Computed values

optB88-vdW//rev-vdW-DF2 predicts that Si3H8(a) → SiH3SiHSiH3(a) + H(a) on Si-terminated NbSi2(10-12) predosed to a coverage of 5.2 I atoms/nm² (1.53 nm² cell) (remark: the same calculation in rev-vdW-DF2 missed its lab check on clean surfaces' barriers; the surface itself rearranges; the layer rearranges into a higher form than its reference, and a lower one may exist) has a reverse activation barrier from the separately adsorbed products of 0.93 eV. r2SCAN+rVV10//rev-vdW-DF2 gives SiCl3* → SiCl2* + Cl* on a RuSi(110) slab (CsCl type, Ru/Si-terminated) with a preadsorbed Si coverage of 14.4 nm⁻² (0.97 nm² cell) (remark: the same calculation in rev-vdW-DF2 missed its lab check on clean surfaces' barriers; the surface itself rearranges) a reverse activation barrier from the separately adsorbed products of 0.70 eV.